At the GGA-PBE level, δ-MoN [P63mc] (ε_biax = -2% in the (0001) plane) (remark: doubtful: the average over energy may be far from the value at the Fermi level itself, and can even change the other way) shows a D(E) averaged from about 0.4 eV below to about 0.4 eV above EF of 0.431 states/eV per atom.
According to GGA-PBEsol, VMg4N4 [P-43m] (magnetic moments reversed on every other (001) plane) (remark: doubtful) has a D(E) averaged from about 0.4 eV below to about 0.4 eV above EF of 0.344 states/eV per atom.
At the WC level, Ru3IrO8 [Cmmm] shows a D(E) averaged from about 0.4 eV below to about 0.4 eV above EF of 0.585 states/eV per atom.
According to GGA-PBE, NbFe3Li3O8 [R-3m] (+0.75% uniaxial strain parallel to [0001]) (remark: doubtful) has a D(E) averaged from about 0.4 eV below to about 0.4 eV above EF of 0.328 states/eV per atom and a spin polarisation near the Fermi level of -76.11 %.
At the PBE+D3(BJ) level, MoHfTe4 [Pmn21] shows a D(E) averaged from about 0.4 eV below to about 0.4 eV above EF of 0.532 states/eV per atom.
According to DFT-LDA, Pt7TiSi5Ge3 [Pm] (+0.75% uniaxial strain parallel to [100]) has a D(E) averaged from about 0.4 eV below to about 0.4 eV above EF of 0.401 states/eV per atom, a strain energy Es of 0.399 meV/atom and a stress along the uniaxial loading direction (positive for tension) of 1.011 GPa.
According to DFT-LDA, ordered WHfSe0.5S0.5Te3 [Pm] (same cell size and shape as W2Mo2SeSTe6) has a D(E) averaged from about 0.4 eV below to about 0.4 eV above EF of 0.442 states/eV per atom.
At the GGA-PBE level, NiPd3Co3Fe7 [P4mm] (ε_biax = +1.2% in the (001) plane) (remark: doubtful: the average over energy may be far from the value at the Fermi level itself, and can even change the other way) shows a D(E) averaged from about 0.4 eV below to about 0.4 eV above EF of 0.915 states/eV per atom and a spin polarisation near the Fermi level of -66.96 %.